Simulation summary

[hybrid DFT (HSE06)] La₈Ag₂Al in C2/m, No. 12, (110) facet, 4.9 Å thick film: calculated energy gap = 0.0 eV
[DFT-LDA] CoPtCu in I4mm, No. 107, (100) facet, 5.3 Å thick film: calculated energy gap = 0.0 eV
[hybrid DFT (HSE06)] Rb₂Li₂STe in P4mm, No. 99: calculated energy gap = 3.3 eV
[PBEsol+SOC] UPt in Cmcm, No. 63, (001) facet, 7.9 Å thick film: calculated energy gap = 0.0 eV; vs experiment: bulk UPt (phase not stated): band gap 0 eV (a metal, no gap)
[HSE12s] HgZn3STe3 in P3m1: calculated energy gap = 0.5 eV
[HISS] UPTe in I4/mmm: calculated energy gap = 0.0 eV
[HISS] GaB₂P₃ in Imm2, No. 44: calculated energy gap = 1.5 eV
[hybrid DFT (HSE06)] MoPt₂ in Immm, No. 71, (110) facet, 6.8 Å thick film: calculated energy gap = 0.0 eV
[hybrid DFT (HSE06)] Fe₄ZnGa in C2/m, No. 12, (010) facet, 6.0 Å thick film: calculated energy gap = 0.0 eV
[DD-RSH-CAM] Zr2TiSiO8 in Pm: calculated energy gap = 5.6 eV
[DFT (PBEsol)] CdZn₂Te₃ in Imm2, No. 44, (010) facet, 6.6 Å thick film: calculated energy gap = 1.4 eV
[HSE06+D3(BJ)] Cu₂MoCl₆ in R3, No. 146, two-dimensional structure, 2 layers thick (remark: doubtful): calculated energy gap = 0.7 eV